First-principles data

rhombohedral Hf4NaN5 [R-3m] by r2SCAN+rVV10 → ρ_calc 11.10 g/cc, E_hull (compound itself excluded from the hull) 22 meV/atom, cohesive energy E_c 7.00 eV atom⁻¹, electronic density of states at the Fermi level N(E_F) 0.13 per eV per atom
low-temperature phase BiMn by r2SCAN meta-GGA → ρ_calc 9.01 g/cc, E_hull (compound itself excluded from the hull) -45 meV/atom, cohesive energy E_c 2.80 eV atom⁻¹, electronic density of states at the Fermi level N(E_F) 0.38 per eV per atom; vs lab value: density = 9040 kg/m³ (NiAs type)
Fe4Co2GaSb2 [Cmcm] by r2SCAN meta-GGA → ρ_calc 7.64 g/cc, E_hull (compound itself excluded from the hull) 228 meV/atom, cohesive energy E_c 3.94 eV atom⁻¹, electronic density of states at the Fermi level N(E_F) 0.46 per eV per atom
SnTaS3 [P-1] by r2SCAN+rVV10 → ρ_calc 5.92 g/cc, E_hull (compound itself excluded from the hull) 32 meV/atom, cohesive energy E_c 5.11 eV atom⁻¹, electronic density of states at the Fermi level N(E_F) 0.44 per eV per atom
hexagonal Mo4TaZr3C8 [P63/mmc] by r2SCAN meta-GGA → ρ_calc 8.64 g/cc, E_hull (compound itself excluded from the hull) 40 meV/atom, cohesive energy E_c 7.30 eV atom⁻¹, electronic density of states at the Fermi level N(E_F) 0.18 per eV per atom
tetragonal MnCd2MgTe4 [I-4] by r2SCAN meta-GGA → ρ_calc 4.98 g/cc, E_hull (compound itself excluded from the hull) 10 meV/atom, cohesive energy E_c 2.71 eV atom⁻¹
BaAl4 [Cmcm] by r2SCAN meta-GGA → ρ_calc 3.41 g/cc, E_hull (compound itself excluded from the hull) 35 meV/atom, cohesive energy E_c 3.53 eV atom⁻¹, electronic density of states at the Fermi level N(E_F) 0.19 per eV per atom; vs lab value: BaAl4 (I4/mmm): density = 3.54 g/cm³ (X-ray density)
coesite (SiO2) [C2/c] by r2SCAN+rVV10 → ρ_calc 2.94 g/cc, E_hull (compound itself excluded from the hull) 5 meV/atom, cohesive energy E_c 6.55 eV atom⁻¹; vs lab value: density = 2270 kg/m³, or 2.27 g/cm³ (α tridymite), cohesive energy = 1853.9 kJ/mol (coesite, 298 K, enthalpy of atomisation from thermochemical data)
orthorhombic Al7As3P2S3 [Pmc21] by r2SCAN+rVV10 → ρ_calc 2.87 g/cc, E_hull (compound itself excluded from the hull) 28 meV/atom, cohesive energy E_c 4.28 eV atom⁻¹
monoclinic Be8Se9 [C2] by r2SCAN+rVV10 → ρ_calc 4.32 g/cc, E_hull (compound itself excluded from the hull) 57 meV/atom, cohesive energy E_c 4.09 eV atom⁻¹
monoclinic ZnNa2SiO4 [Pc] by r2SCAN+rVV10 → ρ_calc 3.43 g/cc, E_hull (compound itself excluded from the hull) -18 meV/atom, cohesive energy E_c 4.89 eV atom⁻¹; vs lab value: density = 3.4 g/cm³ (single crystal)
trigonal AlSiCN [P3m1] by r2SCAN+rVV10 → ρ_calc 3.18 g/cc, cohesive energy E_c 5.76 eV atom⁻¹